First-principles data

A neutral In atom on Si's site in clean Si(001)-2×1, strained by +1.5% in its plane (2.44 nm² cell) was studied in RPBE//r2SCAN+rVV10 (remark: r2SCAN+rVV10 missed its lab check; a bare dimer is flat rather than buckled in some state; includes a rearrangement of the surface; may include the trapping of the dopant's carrier; on this stretched face a flat dimer may be lower), where its E(layer 2) − E(layer 9) equals -0.96 eV, its third-layer segregation energy under a dimer row, referenced to the ninth layer, negative if favourable equals -0.89 eV and its E_seg(9→4), site below a dimer row, negative = favourable equals -0.89 eV.